DFT results

crystal	symmetry	case	theory	result
CaC2	I4/mmm	C vacancy	r2SCAN with HSE06 band edges	ε(0/1+) − Ev 1.67 eV; Ec − ε(0/1+) 0.94 eV
Zr2Ti2GeSi	P4mm	(001) surface, ending in Zr over Si	DFT-r2SCAN	vacuum work function 3.32 eV